Simulation summary

With r2SCAN, we obtain for the (11-20) surface of InAl2N3 (space group P3m1) (4.9 Å film) a surface energy of 1.9 J/m2.

With PBE, we obtain for a trigonal CdMg2O3(10-10) slab (space group P-3m1) (d_slab = 5.4 Å) a surface energy of 2.0 J/m2.

Calculations on a tetragonal TlCsClI(110) slab (space group P4mm) (d_slab = 10.2 Å) with r2SCAN (remark: doubtful: it includes the strain energy of another functional's geometry) yield a surface energy of 0.1 J/m2.

With PBEsol, we obtain for a trigonal AlGa2As3(11-20) slab (space group P3m1) (d_slab = 6.0 Å) a surface energy of 0.8 J/m2.

With PBE, we obtain for an orthorhombic Si2P2S(010) slab (space group Cmc2_1) (d_slab = 12.5 Å) (remark: doubtful: it includes the strain energy of another functional's geometry) a surface energy of 0.7 J/m2.

With PW91, we obtain for the (100) surface of HfTiO4 (space group I-4m2) (7.8 Å film) (remark: doubtful: it includes the strain energy of another functional's geometry) a surface energy of 0.7 J/m2.

Calculations on a rhombohedral HgCdSSe(11-20) slab (space group R3m) (d_slab = 6.5 Å) with PBE+D3 (remark: doubtful: it includes the strain energy of another functional's geometry) yield a surface energy of 0.5 J/m2.

In experiments on the (001) surface of NaBr (Fm-3m), the surface energy is 0.178 J/m² ((001) face, extrapolated to 0 K, cleavage or contact angle). With PET-MAD-S 1.6+D3(BJ) (machine-learned potential), we obtain for the (001) surface of rock-salt NaBr (space group Fm-3m) (5.9 Å film) a surface energy of 0.3 J/m2.